r²SCAN+rVV10 run on tetragonal ScBiO4 (I41md, #109), (100)-oriented surface finished: depth of the valence band maximum below the vacuum level in semilocal DFT = 7.76 eV, electron affinity (semilocal DFT) = 7.32 eV